Calculated properties

According to r²SCAN+rVV10, AgSbSe (011) [No. 14] has a surface energy of 0.33 J/m².
At the r²SCAN level, Ge2S6V3 (10-11) [No. 148] shows a surface energy of 0.54 J/m².
At the r²SCAN+rVV10 level, BaS5V2 (001) [No. 59] shows a surface energy of 0.38 J/m².
At the r²SCAN level, the (01-12) surface of ZnTiN2 [P3m1] shows a surface energy of 1.40 J/m².
According to r²SCAN, NTc (310) [No. 221] has a surface energy of 1.90 J/m².
At the r²SCAN level, Ba3BiO6 (001) [No. 14] shows a surface energy of 0.28 J/m².
According to r²SCAN, Ba2CuO3 (110) [No. 71] has a surface energy of 0.56 J/m².
According to r²SCAN+rVV10, AgAlMn2Te4 (110) [No. 82] (remark: may be polar) has a surface energy of 0.53 J/m².
At the r²SCAN level, C2Hf3N (01-12) [No. 164] shows a surface energy of 1.80 J/m².
According to r²SCAN, B2Mn3 (111) [No. 65] has a surface energy of 2.24 J/m².
At the r²SCAN+rVV10 level, BiPb2Se4Tl (210) [No. 123] shows a surface energy of 0.35 J/m².
According to r²SCAN+rVV10, Bi2Mg8Te5 (30-1) [No. 5] has a surface energy of 0.47 J/m².
At the r²SCAN level, CaCu4Mg (311) [No. 216] shows a surface energy of 1.11 J/m².
At the r²SCAN level, Ca4Fe3Mn2O24Y4Zr3 (010) [No. 9] shows a surface energy of 1.27 J/m².
At the r²SCAN level, Fe3Si2Y (21-32) [No. 191] shows a surface energy of 2.04 J/m².
At the r²SCAN+rVV10 level, the (101) surface of CsScO2 [I-42d] (remark: perhaps lowered by a distortion) shows a surface energy of 0.94 J/m².
According to GGA-PBEsol, InNiPd2 (110) [No. 225] (spin-restricted) has a surface energy of 1.48 J/m².
At the r²SCAN level, Fe3MnV4 (210) [No. 123] shows a surface energy of 2.68 J/m².
According to r²SCAN, FeRuY2 (111) [No. 139] has a surface energy of 1.29 J/m².
At the r²SCAN level, B3Co3FeNi3 (0001) [No. 186] shows a surface energy of 2.50 J/m².
At the r²SCAN+D4 level, the (10-17) surface of As2PoTe2 [R-3m] shows a surface energy of 0.25 J/m².
According to r²SCAN, the (110) surface of ThMn4C4 [I4/m] has a surface energy of 1.92 J/m².
At the r²SCAN level, CoSi2Y (001) [No. 63] (spin-restricted) shows a surface energy of 1.57 J/m².
According to r²SCAN, the (210) surface of Fe3Ir5B2 [P4/mbm] has a surface energy of 2.23 J/m².